{"compound": "MnPd6TiZn8", "space_group": "I4/mmm, #139", "method": "PBEsol+DMFT", "largest long-lived d-shell local moment in the paramagnetic state [μB]": 3.282, "maximum equal-time d-shell moment [μB]": 3.457}
{"compound": "MoRu4Co", "space_group": "P-6m2", "method": "PBEsol+DMFT", "largest long-lived d-shell local moment in the paramagnetic state [μB]": 0.692, "maximum equal-time d-shell moment [μB]": 1.766, "m*/m_band": 1.534}
{"compound": "Ti2Ag3", "space_group": "I4/mmm", "method": "PBEsol+DMFT", "largest long-lived d-shell local moment in the paramagnetic state [μB]": 0.660, "maximum equal-time d-shell moment [μB]": 1.792, "m*/m_band": 1.615}
{"compound": "stannite CCdTS", "space_group": "I-42m, #121", "system": "Pd_Cu center, 1 in 8", "method": "PBEsol+DMFT", "largest long-lived d-shell local moment in the paramagnetic state [μB]": 0.017, "maximum equal-time d-shell moment [μB]": 0.446}
{"compound": "Mo2Se2Te4V", "space_group": "P3m1, #156", "system": "Sb_Se center (site 1 of 2), 1 in 8", "method": "PBEsol+DMFT", "largest long-lived d-shell local moment in the paramagnetic state [μB]": 0.717, "maximum equal-time d-shell moment [μB]": 1.991}
{"compound": "NiAl2O4", "space_group": "I41/amd", "system": "Pb substituting for Al, 1 in 8", "method": "PBEsol+DMFT", "largest long-lived d-shell local moment in the paramagnetic state [μB]": 1.934, "maximum equal-time d-shell moment [μB]": 1.954}
{"compound": "Ga2Mn2S5", "space_group": "P-3m1, #164", "system": "neutral V_S center (6-fold site), 36-atom cell", "method": "PBEsol+DMFT", "remark": "not the ground state", "largest long-lived d-shell local moment in the paramagnetic state [μB]": 4.763, "maximum equal-time d-shell moment [μB]": 4.788}
{"compound": "Ni5Pd2Pt2", "space_group": "C2/m, #12", "method": "PBEsol+DMFT", "largest long-lived d-shell local moment in the paramagnetic state [μB]": 0.426, "maximum equal-time d-shell moment [μB]": 1.057, "m*/m_band": 2.016}
{"compound": "Ag2Br6Mo", "space_group": "R-3, #148", "method": "PBEsol+DMFT", "largest long-lived d-shell local moment in the paramagnetic state [μB]": 2.106, "maximum equal-time d-shell moment [μB]": 2.570}
{"compound": "AlB4Mn3", "space_group": "Pmmm, #47", "method": "PBEsol+DMFT", "largest long-lived d-shell local moment in the paramagnetic state [μB]": 1.365, "maximum equal-time d-shell moment [μB]": 2.208}
{"compound": "Cr2O6Y", "space_group": "P-31m, #162", "method": "PBEsol+DMFT", "largest long-lived d-shell local moment in the paramagnetic state [μB]": 1.346, "maximum equal-time d-shell moment [μB]": 2.057, "m*/m_band": 2.720}
{"compound": "CoMgNNi2", "space_group": "P4/mmm, #123", "system": "neutral V_Co center, 30-atom cell", "method": "PBEsol+DMFT", "largest long-lived d-shell local moment in the paramagnetic state [μB]": 0.903, "maximum equal-time d-shell moment [μB]": 1.567}
{"compound": "(001)-oriented Mo2Si6W surface", "space_group": "Fmmm, #69", "system": "6.8 Å film", "method": "PBEsol+DMFT", "largest long-lived d-shell local moment in the paramagnetic state [μB]": 0.169, "maximum equal-time d-shell moment [μB]": 1.727, "m*/m_band": 1.078}
{"compound": "AsCoSc2", "space_group": "Amm2, #38", "system": "Zn_As center, 1 in 6", "method": "PBEsol+DMFT", "largest long-lived d-shell local moment in the paramagnetic state [μB]": 0.204, "maximum equal-time d-shell moment [μB]": 1.438}
{"compound": "Na2NiO4Pb", "space_group": "P2/m, #10", "system": "F_O center (next to 3 Na, 2 Ni and 1 Pb), 12.5% F", "method": "PBEsol+DMFT", "largest long-lived d-shell local moment in the paramagnetic state [μB]": 1.895, "maximum equal-time d-shell moment [μB]": 1.927}
{"compound": "Fe2CoSn", "space_group": "F-43m", "method": "PBEsol+DMFT", "largest long-lived d-shell local moment in the paramagnetic state [μB]": 2.524, "maximum equal-time d-shell moment [μB]": 2.730}
{"compound": "A15 CoV3", "method": "PBEsol+DMFT", "largest long-lived d-shell local moment in the paramagnetic state [μB]": 0.148, "maximum equal-time d-shell moment [μB]": 1.872, "m*/m_band": 1.314}
{"compound": "(110)-oriented CaNRh surface", "space_group": "P4/mmm, #123", "system": "5.0 Å film", "method": "PBEsol+DMFT", "largest long-lived d-shell local moment in the paramagnetic state [μB]": 0.097, "maximum equal-time d-shell moment [μB]": 1.223, "m*/m_band": 1.100}
{"compound": "Co2FeS4", "space_group": "I41/amd, #141", "system": "neutral V_Co center, 28-atom cell", "method": "PBEsol+DMFT", "largest long-lived d-shell local moment in the paramagnetic state [μB]": 0.811, "maximum equal-time d-shell moment [μB]": 1.987}
{"compound": "CoPd2", "space_group": "I4/mmm, #139", "system": "neutral Pd_Co center, 27-atom cell", "method": "PBEsol+DMFT", "largest long-lived d-shell local moment in the paramagnetic state [μB]": 1.857, "maximum equal-time d-shell moment [μB]": 1.989}
{"compound": "FeCoPd2P2", "space_group": "P-4m2", "method": "PBEsol+DMFT", "largest long-lived d-shell local moment in the paramagnetic state [μB]": 0.275, "maximum equal-time d-shell moment [μB]": 1.671, "m*/m_band": 1.289}
{"compound": "CaCoCuGe2", "space_group": "I-4m2, #119", "system": "neutral Ge_Cu center, 25-atom cell", "method": "PBEsol+DMFT", "largest long-lived d-shell local moment in the paramagnetic state [μB]": 0.423, "maximum equal-time d-shell moment [μB]": 1.418}
{"compound": "Sb2Se4V", "space_group": "P-1, #2", "system": "Ti_V center (site 1 of 2), 1 in 4", "method": "PBEsol+DMFT", "largest long-lived d-shell local moment in the paramagnetic state [μB]": 3.008, "maximum equal-time d-shell moment [μB]": 3.137}
{"compound": "LaNiO4Sr", "space_group": "Cmcm, #63", "system": "Ti_La center, 1 in 4", "method": "PBEsol+DMFT", "largest long-lived d-shell local moment in the paramagnetic state [μB]": 1.696, "maximum equal-time d-shell moment [μB]": 1.800}